otherwise H-covered Si(110), gain peak (mostly the Si-H stretch of SiH bonded to three Si) in the infrared difference spectrum (after less before, reacting groups only, field normal to the surface, 20 cm-1 line width) of the step Cl* + H* → HCl(g) (at two bonded surface atoms (Si-Cl and Si-H)), 1.3 nm² cell
functional: r²SCAN+rVV10
remark: the product may have lower forms
harmonic wavenumber: 2139 cm⁻¹